{"compound": "AlPO4", "space_group": "Pm", "method": "a fit to the RPA's screening (on r2SCAN's bands)", "inverse range of the screening [Å⁻¹]": 1.36}